According to r²SCAN, As-doped Si3Ge (P-4m2, 0.694% of Si sites substituted, 2.5×10²⁰ cm⁻³) (ordered alloy, periodic array of neutral dopants, site beside 2 Si and 2 Ge, at the undoped r2SCAN lattice, a competing form, moved to the site beside 4 Si, site symmetry -42m) (remark: not checked against measurements) has an energy relative to the preferred form with site symmetry mm2 of 0.03 eV, a mean As nearest-neighbour bond length of 2.431 Å and an As off-centering distance of 0.00 Å. At the r²SCAN level, SnO2 (P42/mnm) with Cl on 1.04% of the O sites (5.7×10²⁰ cm⁻³) (periodic array of neutral dopants, at the undoped r2SCAN lattice, a competing form, site symmetry m) (remark: not checked against measurements) shows an energy relative to the preferred form with site symmetry mm2 of 0.00 eV, a mean Cl nearest-neighbour bond length of 2.389 Å, a length of the shortest bond to chlorine of 2.350 Å, a largest distance from Cl to a nearest neighbor of 2.409 Å and a Cl off-centering distance of 0.19 Å.